Simulation summary

hydroxylated α-Al2O3(0001) surface with 15.3 bridging OH groups per nm², band of the C-C stretch of CH bonded to two C and Ru (mixed with the bend of CH bonded to two C and Ru; the lower in wavenumber of 2 such; 2 modes per cell) at the reacting site after the step O-H* + Ru(EtCp)2 → O-Ru(EtCp)* + EtCpH, simulation cell of 1.4 nm² by DFT (PBEsol) (remark: not checked against measurements; the product may have lower forms) => infrared intensity per cell for polarization perpendicular to the surface 0.1 km/mol
amorphous Ga-Zn-O with Ga:Zn = 1:1, O atom (bonded to 2 Ga and 1 Zn; 3.28 Å from the defect) at interstitial H (charge -1; as a hydroxyl; nearest metals Zn at 2.5 Å, Ga at 2.6 Å, Ga at 2.6 Å, Zn at 2.7 Å and Zn at 2.9 Å) by LAK on r2SCAN geometries (remark: such values missed their lab check; a learned potential made the glass; metals trap two of the electrons) => ¹⁷O QCC (C_Q) 6.40 MHz
ZrSiO4 (zirconium silicate) (space group I41/amd), Ru interstitial, chemical potentials referenced to the elemental phases by rev-vdW-DF2 with HSE06 band edges (remark: a lower state may be missing; not checked against measurements) => formation energy for EF in the middle of the band gap 5.07 eV, favored charge state for the Fermi level at the gap center 2 e
surface reaction HCOOH(ads) → HCO(ads) + OH(ads) on N(CH3)2-covered Mo(110) (2.7 N(CH3)2 per nm²), A = 1.12 nm² by harmonic transition-state theory on r2SCAN+rVV10//rev-vdW-DF2 (remark: the same calculation in rev-vdW-DF2 missed its lab check on clean surfaces' barriers; any barrier to entering the layer is left out) => log10 of the reactive sticking probability at 300 °C, assuming no blocking by the layer 0.0
gas-phase protolysis ScCp2Cl + HCl → ScCpCl2 + CpH by transition-state theory with Eckart tunneling on r2SCAN-D4//ωB97X-D3(BJ) (remark: the same calculation in ωB97M-V missed its lab check on rates) => log10 of the high-pressure-limit rate constant (cm³ molecule⁻¹ s⁻¹) at 100 °C -12.2, log10 of the high-pressure-limit rate constant (cm³ molecule⁻¹ s⁻¹) at 200 °C -12.5, log10 of the high-pressure-limit rate constant (cm³ molecule⁻¹ s⁻¹) at 300 °C -12.7, log10 of the high-pressure-limit rate constant (cm³ molecule⁻¹ s⁻¹) at 400 °C -12.8
quartz (silica) (space group P3221), Zr-H pair (Zr_Si–H_i), total magnetization (μB): 1 for q = 0, 0 for q = -1, metastable minimum for q = 0 by HISS (remark: one charge is never the lowest (negative U)) => ΔQ (0/-1) 4.36 amu^½ Å, largest shift in atomic position between the relaxed 0 and -1 charge states 1.06 Å
gaseous Rh(C5Me5)(CO)2, name: dicarbonyl(pentamethylcyclopentadienyl)rhodium by binary-encounter-Bethe (BEB) theory on G0W0 levels//ωB97X-D3(BJ) (remark: not checked against measurements) => maximum total EI cross section 39.2 Å², electron energy at the ionization cross section maximum 76 eV
Si2CN4 (silicon carbodiimide nitride) (space group Aea2), Ir replacing Si by DD-RSH-CAM (remark: the carriers may be the host's own; a charge may not be stable; a further charge may be stable) => highest thermodynamically stable charge state 2 e, lowest value of q among the stable charge states -4 e
aqueous-phase reaction [Sn(C2H3N3)(H2O)3]²⁺ + C2H3N3 → [Sn(C2H3N3)2(H2O)3]²⁺, ligand, in any protonation state: 1,2,4-triazole by ωB97M-V/C-PCM//B3LYP-D4 with no outer waters (remark: the same calculation in ωB97M-V/SMD missed its lab check) => decadic logarithm of the complexation constant at 25 °C 5.4
initially clean Ge(100)-p(2×2) with buckled dimers after adsorption of 6.3 HCl molecules per nm², removal of one surface atom as GeCl2(g), cell area 1.28 nm² by rev-vdW-DF2//r2SCAN+rVV10 (remark: not checked against measurements; a rebuilt layer, which a real surface needn't reach; an upper bound) => E_removal (easiest site found, any ligands from the surface) 1.30 eV
a shorted capacitor of polar (Pca21) ZrO2 (001) between Al(110) electrodes, 8 cation planes thick, fcc Al strained to fit the film, abrupt single-domain model, polarization counted from cubic fluorite, polarized from bottom to top, with one O moved from the film's outermost layer into the electrode at the bottom interface, one per 80 Å², neutral cell by r2SCAN+rVV10 (remark: not checked against measurements; the electrode is strained by up to 6.5%; an electrode reconstructed) => defect-induced change in total Bader electron population of the bottom electrode's host atoms -0.95, defect-to-top-electrode electron transfer (Bader, electrode atoms only) 0.07, Bader charge of the shifted O atom -1.82 e, d_pen of the moved O past the electrode's first metal plane 0.88 Å
La:ZrO2 in the antipolar Pbca phase, 6.25 cation% La, with compensating V_O on 1.56% of O sites, epitaxially strained to the (111) plane of the polar phase at -3% biaxial strain, in its own lowest-energy orientation, single Zr30La2O63 SQS by DFT (PBEsol) (remark: not checked against measurements) => shortest pseudocubic lattice parameter 4.999 Å, middle pseudocubic lattice parameter 5.057 Å, longest pseudocubic lattice parameter 5.220 Å
SnS-structured monolayer PbGeSSe with Ge and Se uppermost and Pb and S lowermost, polar input structure, geometry optimized by DFT (PBEsol) (remark: not checked against measurements) => E_VBM − E_vac (top side) -4.834 eV, CBM energy referenced to the top-surface vacuum level -3.806 eV
clean GaN(10-10), surface Ga atom (bonded to 4 N, and to Al of the adsorbate; 1.1 Å below the adsorbate-free surface's top heavy atom) beside reacted AlCl3 (split into AlCl2 (on Ga and N) and Cl (on Ga)), areal coverage of 1.01 per square nanometer by PBEsol ΔSCF on r2SCAN+rVV10 geometries (remark: its lab check passed, but had no case like this; its calibration, in a metal, may not carry over; other products may be lower) => Ga 2p3/2 core-level binding energy (CLBE, from the surface's pre-adsorption vacuum level, aligned to one measured peak) 1121.69 eV
monoclinic gallium(III) oxide, Cl-Zn pair (Cl_O–Zn_Ga), charge +1, spin 1/2, on the Ga site with 4 O at a mean 1.84 Å and the O site with 3 Ga at a mean 1.91 Å, about C1 symmetry, nucleus: Ga with 4 O at 1.81 to 1.89 Å, 3.26 Å from the atom with the most spin by DD-PBE0 on HSE06 geometries => spin density integrated over the atom's Voronoi cell -0.003 electrons
Al3Nb (niobium trialuminide) (space group I4/mmm), N-vacancy pair (N_i–v_Al), Al(2b) vacancy in the D0₂₂ phase by r2SCAN meta-GGA (remark: not checked against measurements) => ΔEf relative to the most stable N site (Al-rich limit set by E_f = 0 for a native defect) 2.73 eV, ΔEf relative to the most stable N site (Nb-rich limit set by E_f = 0 for a native defect) 0.32 eV, formation energy relative to the most stable N site, at the midpoint of the chemical potential range 0.87 eV
transition state 2 in the cleavage of the Si-Si bond of SiH(SiH3)2-SiH3, a cluster model of Si, by H2O in aqueous solution, 6 further explicit waters, in pure water, associative path; at this point: Si-Si breaks and H transfer by ωB97M-V/SMD//B3LYP-D4 => Si–Si(leaving group) Wiberg bond index 0.25, IAO partial charge of the central Si 0.58 e, IAO charge on the leaving Si -0.19 e
wurtzite AlN (space group P63mc), Hf on Al's site next to interstitial H, charge -1, spin 1/2, about C1 symmetry, nucleus: N with 4 Al at 1.86 to 1.91 Å, 3.62 Å from the atom with the most spin by HSE06 hybrid DFT => local p-channel spin population (PAW-sphere projection) 0.021 electrons
wurtzite ZnO (space group P63mc), Ag on Zn's site next to a vacancy of Zn, net spin 0 μB at charge -1 and 1 μB at charge -2 by HISS (remark: a lower electronic state was found; such barriers missed their lab check, and real ones can be far lower) => classical electron capture barrier at charge -1 from the configuration coordinate diagram 0.50 eV, nonradiative electron capture barrier in the Marcus approximation, charge state -1 before capture 0.57 eV, classical thermal barrier for hole capture from the 1D configuration-coordinate model, starting charge state -2 0.17 eV, Marcus activation energy for hole capture by the defect in charge state -2 0.11 eV
a 6-atom Fe cluster on bare MgO(100), unreacted with the surface by HSE06+D3(BJ)//r2SCAN+rVV10 (remark: the same calculation in r2SCAN+rVV10 missed its lab check; the flat form isn't level) => heaped or upright minus flat-lying energy difference -0.66 eV
CuAl2 (space group I4/mcm), free-standing 1.12 nm thick (101) film, 18 atomic layers, both faces Al-terminated and cut 0.34 Å above the next Cu layer, with 4.3 O atoms/nm² adsorbed in an ordered layer on the top face, 300 K, current along [1-1-1] by r2SCAN meta-GGA (remark: not checked against measurements) => width-normalized ballistic conductance at ΔEF = -0.2 eV 6.69 G₀/nm, width-normalized ballistic conductance at ΔEF = -0.1 eV 6.61 G₀/nm, width-normalized ballistic conductance at ΔEF = +0.1 eV 6.90 G₀/nm, width-normalized ballistic conductance at ΔEF = +0.2 eV 6.17 G₀/nm
hydroxylated anatase TiO2(001), with 4.7 terminal OH per nm², F atom (bonded to Cl, and to Ti of the surface) of intact adsorbed ClF3, coverage 0.78 per nm² by HSE06 ΔSCF on r2SCAN+rVV10 geometries (remark: its lab check passed, but had no case like this; the real surface's full reconstruction is left out; partly dissociated, with a bond stretched by over 18%; less sure, as electrons probably drifted into a level that the hole pulls down) => F 1s core-level binding energy (CLBE, from the surface's pre-adsorption vacuum level, aligned to one measured peak) 691.88 eV
amorphous Ga-Zn-O with Ga:Zn = 2:1, Ga atom (bonded to 4 O; 3.26 Å from the defect) at an O vacancy (charge +2; the missing O was bonded to 3 Ga; nearest metals Ga at 2.7 Å, Ga at 2.7 Å, Ga at 3.3 Å, Zn at 3.3 Å and Ga at 3.3 Å) by HSE06 on r2SCAN geometries (remark: such values missed their lab check; a learned potential made the glass) => NQCC C_Q for Ga-71 -31.9 MHz
gas-phase ligand exchange between BH(CH3)2 and SiH4 to form BH2CH3 and SiH3CH3 by ωB97X-D3(BJ) => newly formed B–H bond distance in product 1 1.20 Å, Mayer bond order of the first product's new boron–hydrogen bond 0.98, B Hirshfeld charge (first product) 0.18 e, interatomic distance R(Si-C) of the newly created bond in the second product 1.87 Å, Si-C Mayer BO (bond formed, product 2) 1.10, q(Si) (Hirshfeld, second product) 0.31 e